Calculated properties

## Al3Fe4 (No. 139)
PET-OMat-S (machine-learned potential) results
shear modulus (Hill average): 63.38 GPa
Young's modulus (Hill average): 161.4 GPa
elastic constant C11: 152.9 GPa
elastic constant C12: 93.13 GPa
elastic constant C13: 104.6 GPa
elastic constant C33: 160.0 GPa

## Fe7Al (I4/mmm)
MACE-MPA-0 (machine-learned potential) results
shear modulus (Hill average): 86.80 GPa
Young's modulus (Hill average): 224.6 GPa
elastic constant C11: 320.3 GPa
elastic constant C12: 75.36 GPa
elastic constant C13: 150.5 GPa
elastic constant C33: 239.8 GPa

## YbI2 (ytterbium(II) iodide) (No. 62), with the lattice vectors of EuI2
DFT-PBEsol results
shear modulus (Hill average): 7.72 GPa
Young's modulus (Hill average): 17.78 GPa
Poisson's ratio (Hill average): 0.152
longitudinal speed of sound in a polycrystal: 1.767 km/s
transverse speed of sound in a polycrystal: 1.132 km/s
elastic Debye temperature: 109.0 K

## K2NiF4-type rubidium tetrafluoromanganate(II)
SevenNet-0 (machine-learned potential) results
shear modulus (Hill average): 17.68 GPa
Young's modulus (Hill average): 45.20 GPa
elastic constant C11: 62.38 GPa
elastic constant C12: 17.05 GPa
elastic constant C13: 20.63 GPa
elastic constant C33: 64.65 GPa

## pyrite-type germanium oxide
PET-OMat-S (machine-learned potential) results
shear modulus (Hill average): 139.5 GPa
Young's modulus (Hill average): 348.4 GPa
elastic constant C11: 414.2 GPa
elastic constant C12: 139.5 GPa
elastic constant C44: 141.0 GPa
Poisson's ratio (Hill average): 0.249
experimental value: GeO2 (amorphous): Young's modulus = 43 GPa, Poisson's ratio = 0.21; GeO2 (amorphous, vitreous): shear modulus = 18.9 GPa (77 K)

## NaHSe (sodium hydrogen selenide) (No. 11)
DFT-PBEsol results
shear modulus (Hill average): 7.20 GPa
Young's modulus (Hill average): 19.30 GPa
Poisson's ratio (Hill average): 0.340
longitudinal speed of sound in a polycrystal: 3.127 km/s
transverse speed of sound in a polycrystal: 1.541 km/s

## TaTi5Fe2 (P-4m2)
EAM (force field) results
remark: doubtful: the cell is unstable against strain in DFT
shear modulus (Hill average): 43.60 GPa
Young's modulus (Hill average): 118.1 GPa
elastic constant C11: 274.5 GPa
elastic constant C12: 63.13 GPa
elastic constant C13: 64.42 GPa
elastic constant C33: 283.8 GPa

## AlCu2GaO4 (No. 166)
DFT-PBEsol results
shear modulus (Hill average): 71.75 GPa
Young's modulus (Hill average): 189.3 GPa
elastic constant C11: 268.7 GPa
elastic constant C12: 83.21 GPa
elastic constant C13: 103.3 GPa